WNb2Ge2Si4 [C2/m]
functional: DFT (r2SCAN)
mean distance from the Nb site to its 10 nearest neighbours: 2.711 Å